Q: What does EAM (force field) give for Fe6CoPtNi4 (space group Amm2)?
A: The bulk modulus B0 is 147 GPa.

Task: estimate the MACE-MPA-0 (machine-learned potential) result for Hf2CoAl3 (space group Cmmm).
Answer: bulk modulus B0 125 GPa

Task: estimate the EAM (force field) result for Ta3FePd (space group Cmme).
Answer: bulk modulus B0 170 GPa

Task: estimate the SevenNet-0 (machine-learned potential) result for Au2SiTe3 (space group Cm).
Answer: bulk modulus B0 36 GPa

Q: What does DFT (PBEsol) give for SrAl2S4 (space group I422)?
A: The bulk modulus B0 is 40 GPa.

Q: What does PET-OMat-S (machine-learned potential) give for CoAgAl5 (space group R3m)?
A: The bulk modulus B0 is 96 GPa.

Q: What does DFT (r2SCAN) give for Cu2PtAl3 (space group P4/mmm)?
A: The bulk modulus B0 is 152 GPa.

Task: estimate the PET-OMAD-S (machine-learned potential) result for ordered AlP0.4As0.2Sb0.4 (space group Imm2).
Answer: bulk modulus B0 65 GPa

Task: estimate the rVV10 result for C10H2F4O2Te (space group P-1).
Answer: bulk modulus B0 16 GPa

Q: What does MACE-MPA-0 (machine-learned potential) give for GaAlO3 (space group R3m)?
A: The bulk modulus B0 is 202 GPa.

When SnO2 (P42/mnm) is measured, the bulk modulus is 205 GPa.
Q: What does SG4 give for SnO2 (space group Pbca)?
A: The bulk modulus B0 is 164 GPa.

Task: estimate the EAM (force field) result for CoAu5 (space group P4/mmm).
Answer: bulk modulus B0 172 GPa

Q: What does EAM (force field) give for FePd8 (space group I4/mmm)?
A: The bulk modulus B0 is 198 GPa.

Q: What does DFT (PBEsol) give for TlCdSbBr6 (space group P312)?
A: The bulk modulus B0 is 16 GPa.

Q: What does PET-OMat-S (machine-learned potential) give for Mn3PtPdNi7 (space group Fmmm)?
A: The bulk modulus B0 is 167 GPa.

Q: What does DFT (PBEsol) give for VAu5Ag2 (space group I4/mmm)?
A: The bulk modulus B0 is 154 GPa.

Q: What does PET-OMat-S (machine-learned potential) give for WNi4Al3 (space group I4/mmm)?
A: The bulk modulus B0 is 174 GPa.

Task: estimate the Stillinger-Weber (force field) result for ordered ZnS0.5Te0.5 (space group I-42d).
Answer: bulk modulus B0 91 GPa

Task: estimate the DFT (PBEsol) result for NaAu3ZrSe2S2 (space group Cmm2).
Answer: bulk modulus B0 46 GPa

Task: estimate the DFT (r2SCAN) result for LaInHgS3 (space group Cmcm).
Answer: bulk modulus B0 24 GPa

Q: What does DFT (r2SCAN) give for Rb3RhH6 (space group Fm-3m)?
A: The bulk modulus B0 is 25 GPa.

Q: What does hybrid DFT (HSE06) give for LiTiRhPb (space group F-43m)?
A: The bulk modulus B0 is 134 GPa.

Task: estimate the SevenNet-l3i5 (machine-learned potential) result for CuCo4Ni3 (space group C2/m).
Answer: bulk modulus B0 217 GPa

Task: estimate the DFT (PBEsol) result for RhAsS (space group Pmn21).
Answer: bulk modulus B0 159 GPa